crystal  space group  system  functional  result
MgHgZn3Se5  Imm2  -  DFT-PBEsol  calculated minimum direct energy gap 0.714 eV
orthorhombic CdBe3S3Se  Amm2  -  DFT (LDA)  calculated minimum direct energy gap 1.684 eV
monoclinic Ca2Ge3O8  C2/m  -  DD-RSH-CAM  calculated minimum direct energy gap 7.154 eV
cubic potassium hexabromotellurate  -  uniaxial ε_[001] = -3%, ε_⊥ = 0  GW (G0W0@r²SCAN)  calculated minimum direct energy gap 3.685 eV
monoclinic C4H10N4Se2  P21/c  -  DFT (LDA)  calculated minimum direct energy gap 2.473 eV
monoclinic TiSnPt2S8  C2/m  uniaxial ε_[001] = +1.6%, ε_⊥ = 0  SCAN  calculated minimum direct energy gap 0.898 eV
Ba2LaTaO6  P21/c  -  DFT-HSE06  calculated minimum direct energy gap 5.193 eV
chalcopyrite CuBSe2  -  (001) biaxial strain, ε_∥ = -4.5%, ε_⊥ = 0  DFT-HSE06  calculated minimum direct energy gap 2.455 eV; median energy of optical transitions 6.497 eV; ΔE vs. the undeformed cell 52.06 meV atom⁻¹; mean in-plane normal stress in the tension-positive convention -12.09 GPa